First-principles data

Task: estimate the PBEsol result for S substituting for O (site 3 of 4) in V2TiMoO8 (Cmm2) (1 in 16).
Answer: D(E) averaged from about 0.4 eV below to about 0.4 eV above EF 0.483 states/eV per atom, spin polarization P close to the Fermi level 40.47 %, total spin magnetic moment of the cell 5.893 μ_B and largest on-site spin moment 1.220 μ_B

Q: What does PBEsol give for a (10-10)-oriented Sc4AgCu2Ga surface (R-3m, rhombohedral) (5.4 Å thick film)?
A: The workfunction is 3.56 eV.